Calculated properties

r2SCAN+rVV10 predicts that Cs₃Ca₂F₇ [#139] has a bulk modulus B of 47 GPa.
DFT-r2SCAN gives α-gadolinium a density of 7.71 g/cm3, an energy above the convex hull of competing phases of 0 meV atom⁻¹, a cohesion energy of 4.02 eV/atom and a density of states at the Fermi energy of 0.55 per eV per atom. Measurements on it find a density of 7.9 g/cm³ (hexagonal, single crystal, 298 K) and a cohesive energy of 95 kcal/mol.
DFT-r2SCAN predicts that a (041) slab of BaNiZn₂ [#63] (no spin) has a work function of 3.0 eV.
DFT-r2SCAN gives BaAg₅ [#191] a computed energy gap of 0.0 eV.
DFT-r2SCAN gives Co₄Ta₂O₉ [#165] a magnetic moment of 0.0 Bohr magnetons per atom.
DFT-r2SCAN gives a (011) slab of Ba₃Ag₄Sn₄ [#71] a work function of 2.6 eV.
DFT-r2SCAN predicts that Sc3Se4 [I4/mmm] has a volume of 23 Å^3/atom.
DFT-r2SCAN predicts that the (210) surface of Rb2FeO4 [Pnma] has a surface energy of 0.3 J/m^2.
r2SCAN+rVV10 predicts that YSb3Te6 [P21/m] has a volume of 33 Å^3/atom.
DFT-r2SCAN predicts that a neutral magnesium vacancy in MgIrSb [#216] has a change in total cell magnetization due to one vacancy of 0.00 Bohr magnetons.
DFT-r2SCAN predicts that a (010) slab of Fe₃In₃Si₂ [#2] has a surface energy of 0.8 J/m^2.
DFT-r2SCAN predicts that ordered GaSb₀.₅P₀.₅ [#115] has a volume of 24 Å^3/atom.
DFT-r2SCAN gives a (010) slab of Lu₇Fe₂Te₂ [#44] (no spin) a work function of 3.9 eV.
DFT-r2SCAN predicts that OsPt₈Ga₇Sn₈ [#216] has a magnetic moment of 0.0 Bohr magnetons per atom.
RPBE gives a (101̄0) slab of Cu₁₀Sn₃ [#176] an O adsorption energy (RPBE) of 0.831 eV, an E_ads of OOH (RPBE) of 3.51 eV and a RPBE adsorption energy difference ΔE_O − ΔE_OOH of -2.68 eV.
DFT-r2SCAN predicts that Sc₃Fe₈Al [#160] has a formation energy of the most stable exchange antisite pair of 0.58 eV.